HSE06-D3(BJ) predicts that the band of the Si-O stretch of OH bonded to Hf and Si (one mode per cell) at the reacting site after the step (O)2HfCl2* + H2O → (O)2HfCl(OH)* + HCl (earlier: HfCl4 binds at O-H and loses Cl as HCl, then the grafted group loses Cl as HCl to another O-H) on amorphous SiO2 with a surface OH density of 4.1 nm⁻² (1.5 nm² cell) (remark: one small patch, and a learned potential made the glass; the product may have lower forms) has a mean length of the stretching bonds of 1.672 Å.